Crystal & System & Theory & Remark & Result \\
\hline
clean Ru(0001) surface & reaction Si(nPr)Cl3 → SiC3H7* + Cl* + Cl* + Cl* (Si(nPr)Cl3 = trichloro(propyl)silane), 1.01 nm² periodic slab, gas held at 10 Pa & transition-state theory on optB88-vdW//r²SCAN+rVV10 & r2SCAN+rVV10 missed its lab check on sticking probabilities; with estimated vibrations & log10 of the rate constant of the reaction from the adsorbed state in s⁻¹ (250 °C) 6.7 \\
a-Al₂O₃ with an OH site density of 7.2 sites/nm² & reaction [C2H5O]* + Ru(EtCp)2 → EtCp* + [C2H5O]Ru(EtCp) (Ru(EtCp)2 = bis(ethylcyclopentadienyl)ruthenium) at a full inhibitor layer of ethanol (bound by EtOH + OH* → C2H5O* + H2O; 5.4 per nm²), less one molecule per cell,, 1.11 nm² periodic slab, gas held at 10 Pa & transition-state theory on optB88-vdW//r²SCAN+rVV10 & not checked against measurements; a higher saddle may lie on the way; from a constrained structure, not a true saddle; one patch of a glass that a learned potential made; the products lie above the transition state; the slab has a lower form; with estimated vibrations & log10 of the rate constant of the reaction from the adsorbed state in s⁻¹ (250 °C) -27.5 \\
a-InGaZnO₄ with an OH site density of 6.9 sites/nm² & reaction [C6H6N]* + Hf(NMe2)4 → NMe2* + [C6H6N]Hf(NMe2)3 (Hf(NMe2)4 = tetrakis(dimethylamido)hafnium) at a full inhibitor layer of aniline (bound by aniline + OH* → C6H6N* + H2O; 4.3 per nm²), less one molecule per cell,, 1.16 nm² periodic slab, gas held at 10 Pa & transition-state theory on optB88-vdW//r²SCAN+rVV10 & not checked against measurements; may be too low, as electrons probably enter the slab's coarsely sampled conduction band; one patch of a glass that a learned potential made; the slab has a lower form; with estimated vibrations & log10 of the rate constant of the reaction from the adsorbed state in s⁻¹ (250 °C) -15.3 \\
bare (100) face of TiN & reaction [C4H12NSi]* + Mo(NMe2)4 → NMe2* + [C4H12NSi]Mo(NMe2)3* (Mo(NMe2)4 = tetrakis(dimethylamido)molybdenum) at a full inhibitor layer of bis(dimethylamino)dimethylsilane (bound by SiMe2(NMe2)2 → SiC4H12N* + C2H6N*; 1.1 per nm²), 1.78 nm² periodic slab, gas held at 10 Pa & transition-state theory on rev-vdW-DF2//r²SCAN+rVV10 & not checked against measurements; a higher saddle may lie on the way; from a constrained structure, not a true saddle; its electronic state is in doubt; with estimated vibrations & log10 of the rate constant of the reaction from the adsorbed state in s⁻¹ (250 °C) -31.7 \\
amorphous TiO2 with 4.1 OH per nm² & reaction O-[C3H9Si]* + MoO2Cl2 → O-MoOCl2(O[C3H9Si])* at a full inhibitor layer of (dimethylamino)trimethylsilane (bound by SiMe3(NMe2) + H* → SiC3H9* + C2H7N; 3.4 per nm²), less one molecule per cell,, 1.46 nm² cell, gas at 10 Pa & transition-state theory on ωB97M-V//r²SCAN+rVV10 & not checked against measurements; one patch of a glass that a learned potential made; with estimated vibrations & log10 of the rate constant of the reaction from the adsorbed state in s⁻¹ (400 °C) -0.9 \\
bare C54-TiSi2(001) & reaction Hf(NMe2)4 → Hf(NMe2)3* + NMe2* (Hf(NMe2)4 = tetrakis(dimethylamido)hafnium) at a full inhibitor layer of butylphosphonic acid (bound by BuPO3H2 → PC4H10O3* + H*; 3.8 per nm²), 1.57 nm² cell, gas at 10 Pa & transition-state theory on optB88-vdW//r²SCAN+rVV10 & not checked against measurements; from a constrained structure, not a true saddle; the slab has a lower form; the top may be a constrained point on the way into the layer; with estimated vibrations & log10 of the rate constant of the reaction from the adsorbed state in s⁻¹ (250 °C) -12.6 \\
a-HfO₂ with an OH site density of 6.7 sites/nm² & reaction [C4H10N]* + Hf(NMe2)4 → NMe2* + [C4H10N]Hf(NMe2)3 (Hf(NMe2)4 = tetrakis(dimethylamido)hafnium) at a full inhibitor layer of butylamine (bound by BuNH2 + OH* → C4H10N* + H2O; 4.2 per nm²), less one molecule per cell,, 1.19 nm² periodic slab, gas held at 10 Pa & transition-state theory on ωB97M-V//r²SCAN+rVV10 & not checked against measurements; from a constrained structure, not a true saddle; one patch of a glass that a learned potential made; the constraint may raise the top; the products lie above the transition state; with estimated vibrations & log10 of the rate constant of the reaction from the adsorbed state in s⁻¹ (250 °C) 1.0 \\
bare Mo(110) & reaction Mo(CO)6 → Mo(CO)6* (between the inhibitors) at a full inhibitor layer of pyridine (bound by pyridine → C5H4N* + ½ H2; 4.6 per nm²), less one molecule per cell,, 1.54 nm² cell, gas at 10 Pa & transition-state theory on rev-vdW-DF2//r²SCAN+rVV10 & not checked against measurements; from a constrained structure, not a true saddle; the top may be a constrained point on the way into the layer; with estimated vibrations & log10 of the rate constant of the reaction from the adsorbed state in s⁻¹ (250 °C) 9.4 \\
a-Si₃N₄ with an areal density of 4.3 per nm² for NH₂ and 4.3 per nm² for NH & reaction RuO4 → RuO4* (in which the surface's Si-N bond parts) at a full inhibitor layer of butylamine (bound by BuNH2 → C4H11N*; 1.7 per nm²), less one molecule per cell,, 1.16 nm² periodic slab, gas held at 10 Pa & transition-state theory on optB88-vdW//r²SCAN+rVV10 & not checked against measurements; a lower path may exist; from a constrained structure, not a true saddle; its edge-sharing tetrahedra may be unusually reactive; one patch of a glass that a learned potential made; the adsorbed precursor is ionized, so this holds only at about one per cell; the slab has a lower form; with estimated vibrations & log10 of the rate constant of the reaction from the adsorbed state in s⁻¹ (250 °C) -13.0 \\
methylated amorphous SiO2 (a model of SiOCH), with 2.8 Si-CH3 and 1.4 OH per nm² & reaction O-[C4H12NSi]* + CoCp2 → O-Co(C5H5)* + [C4H12NSi]C5H5 (CoCp2 = bis(cyclopentadienyl)cobalt) at a full inhibitor layer of bis(dimethylamino)dimethylsilane (bound by SiMe2(NMe2)2 + H* → SiC4H12N* + C2H7N; 0.7 per nm²), 1.45 nm² cell, gas at 10 Pa & transition-state theory on optB88-vdW//r²SCAN+rVV10 & not checked against measurements; from a constrained structure, not a true saddle; one patch of a glass that a learned potential made; the slab may have a lower form; with estimated vibrations & log10 of the rate constant of the reaction from the adsorbed state in s⁻¹ (250 °C) -30.3 \\
clean Cu(111) surface & reaction Ru(EtCp)(dmpd) → Ru(dmpd)* + EtCp* (Ru(EtCp)(dmpd) = (2,4-dimethylpentadienyl)(ethylcyclopentadienyl)ruthenium), 0.88 nm² periodic slab, gas held at 10 Pa & transition-state theory on optB88-vdW//r²SCAN+rVV10 & r2SCAN+rVV10 missed its lab check on sticking probabilities; crowded by its periodic images; the saddle covers only part of the step; with estimated vibrations & log10 of the rate constant of the reaction from the adsorbed state in s⁻¹ (250 °C) -1.8 \\
hydroxylated monoclinic ZrO₂(1̄11) with 4.5 bridging OH nm⁻² & reaction MoO2Cl2 → MoO2Cl* + Cl*, 1.33 nm² periodic slab, gas held at 10 Pa & transition-state theory on rev-vdW-DF2//r²SCAN+rVV10 & this method missed its lab check on sticking probabilities; includes a rearrangement of the surface; other bonds change too; with estimated vibrations & log10 of the rate constant of the reaction from the adsorbed state in s⁻¹ (250 °C) 7.7 \\
bare RuO2(110) & reaction aniline → NHPh* + H* (by N-H scission), 1.18 nm² cell, gas at 10 Pa & transition-state theory on rev-vdW-DF2//r²SCAN+rVV10 & this method missed its lab check on sticking probabilities; its electronic state is in doubt; r2SCAN+rVV10's magnetism here may be an artefact & log10 of the rate constant of the reaction from the adsorbed state in s⁻¹ (250 °C) 11.0 \\
bare W(110) & reaction HfCp(NMe2)3 → Hf(C5H5)(NMe2)2* + NMe2* (HfCp(NMe2)3 = (cyclopentadienyl)tris(dimethylamido)hafnium) at a full inhibitor layer of trimethoxy(phenyl)silane (bound by SiPh(OMe)3 → SiC9H13O3* + ½ H2; 1.3 per nm²), 1.48 nm² cell, gas at 10 Pa & transition-state theory on rev-vdW-DF2//r²SCAN+rVV10 & not checked against measurements; from a constrained structure, not a true saddle; with estimated vibrations & log10 of the rate constant of the reaction from the adsorbed state in s⁻¹ (250 °C) -25.5 \\